monoclinic Sr2ZrSnO6 (strontium zirconium tin oxide) (space group P2_1/c); HSE06; calculated Eg: 6.0 eV
rhombohedral Ge4S2SeTe (space group R3m), (11-20) surface plane, 9.8 Å thick film; HSEsol; calculated Eg: 1.2 eV
tetragonal GeNiPt5Si2 (space group I-4m2), (100) surface plane, 5.8 Å thick film; HISS; calculated Eg: 0.0 eV
monoclinic AlGa5In2P6Sb2 (space group Pm); r2SCAN (remark: doubtful: the gap is so narrow that the bands may be crossed or inverted); calculated Eg: 0.0 eV
hexagonal Zr3IrGa5 intermetallic (space group P-62m), (10-10) surface plane, 11.5 Å thick film; HSE06; calculated Eg: 0.0 eV
monoclinic NiPS (space group P2_1/c), (001) surface plane, 10.9 Å thick film; HSE06; calculated Eg: 0.0 eV
monoclinic ScBiO3 (scandium bismuth oxide) (space group P2_1/c), (001) surface plane, 7.5 Å thick film; HISS; calculated Eg: 4.9 eV
hexagonal BP2Ru3Sc3 (space group P-62m); r2SCAN; calculated Eg: 0.0 eV